Formula & Space group & System & Method & Remark & Result \\
\hline
α-Al2O3 & R-3c & vacancy of O, charge -1, spin 1/2, about C1 symmetry, nucleus: O with 4 Al at 1.82 to 1.97 Å, 1.89 Å from the atom with the most spin & DD-PBE0 on HSE06 geometries & this charge is never the stable one & isotropic ¹⁷O hyperfine coupling a -57.8 MHz; axial ¹⁷O hyperfine coupling b (A∥ = a + 2b) -5.19 MHz; quadrupole coupling eQVzz/h of ¹⁷O 2.36 MHz; net spin on the atom (in its Voronoi cell) 0.044 electrons \\
bare W(110) & - & chlorotrimethylsilane adsorbed, 1.13 nm² cell & RPBE//r²SCAN+rVV10 & not checked against measurements & molecular adsorption energy (negative if bound) 0.26 eV \\
CrOCl⁻ formation by electron attachment to gas-phase CrO₂Cl with loss of a neutral oxygen atom & - & - & B2GP-PLYP-D3(BJ)//ωB97X-D3(BJ) & not checked against measurements; the double hybrid and the other functionals disagree; spin-contaminated & thermochemical threshold energy at 0 K 1.51 eV \\
gas-phase dissociation La(iPr-fmd) → La + iPr-fmd & - & iPr-fmd: N,N'-diisopropylformamidinato & ωB97M-V//ωB97X-D3(BJ) & not checked against measurements; a ground state's spin is unsure; an atom's spin-orbit lowering may be too small & bond dissociation energy at 0 K 4.51 eV \\